We ran RPA@r2SCAN on Co₂WSi₃ (space group P4̄m2) and found that its formation energy is -0.23 eV per atom.
We ran r2SCAN+D4+SOC on La₄S₄TeSe (space group C2/m) and found that its formation energy is -2.37 eV per atom.
When Pb₃Sn₂SeTe₄ (space group I4mm) is calculated with GGA-PBEsol, the formation energy is -0.36 eV per atom.
When Pd₄Al₇In (space group P4̄3m) is calculated with TPSS (remark: doubtful: it includes the strain energy of another functional's geometry), the formation energy is -0.47 eV per atom.
When TiV₃CN₃ (space group Pm3̄m) is calculated with GGA-PBEsol, the formation energy is -1.20 eV per atom.
We ran MACE-MPA-0 (machine-learned potential) on CoPt (space group Pmma) (remark: not the ground state) and found that its formation energy is -0.08 eV per atom. Experimentally, CoPt (P4/mmm) has a formation enthalpy of -26.8 kJ/mol (ordered).
When LaInSe2 (space group R3m) is calculated with r2SCAN+rVV10+SOC, the formation energy is -1.50 eV per atom.
When YSbO2S (space group P3m1) is calculated with HSE06 hybrid DFT, the formation energy is -2.07 eV per atom.